Calculated properties

Formula	Space group	System	Method	Remark	Result
LaAuAgGe2	I-4m2, No. 119	Ni_Au, 20% Ni	vdW-DF-cx	-	density of states within about 0.4 eV of the Fermi level 0.317 states/eV per atom
Sc8RuCu2	C2/m	-	PBEsol	-	lowest optical phonon at the zone centre (negative if imaginary) 71.20 cm⁻¹
AgNCO	P21/m, No. 11	Cd_Ag, 1 in 8	HSE06+D3(BJ)	-	calculated widest gap near the Fermi level 2.353 eV; calculated gap between filled and empty levels 0.000 eV
Mg4In3Ga2 (100) surface	C2/m, No. 12	9.2 Å film	HSE06	doubtful: it includes the strain energy of another functional's geometry	surface energy 0.60 J/m²
AgInTiS3 (010) surface	Cmcm, No. 63	15.1 Å film	HISS	-	calculated band gap 0.57 eV
YPt2Cu2 (100) surface	I4/mmm, No. 139	3.7 Å film	PBEsol	doubtful	density of states within about 0.2 eV of the Fermi level 0.554 states/eV per atom
YScCSe	P63mc	-	LDA	-	density of states within about 0.4 eV of the Fermi level 0.115 states/eV per atom
ScHf3C2S2 (11-20) surface	P3m1, No. 156	8.4 Å film	PBEsol	-	surface energy 2.48 J/m²
Au2Cu	I4/mmm, No. 139	-	r2SCAN	-	density of states within about 0.2 eV of the Fermi level 0.256 states/eV per atom; mean Fermi velocity 11.07 10⁵ m/s
HfZr3N4	P4/mmm	(110) surface, 11.4 Å film	r2SCAN	-	surface energy 1.56 J/m²
La2CN3Cl	Cmmm, No. 65	Te_Cl, 1 in 4	DD-r²SCANH	doubtful: the run may have ended in a false, metastable or unconverged electronic or spin state	calculated widest gap near the Fermi level 2.793 eV; calculated gap between filled and empty levels 0.000 eV; net spin moment of the cell 0.000 μB; largest spin moment on one atom 0.053 μB
MoPt3Ni3	P63/m, No. 176	-	SevenNet-l3i5 (machine-learned potential)	-	bulk modulus 156 GPa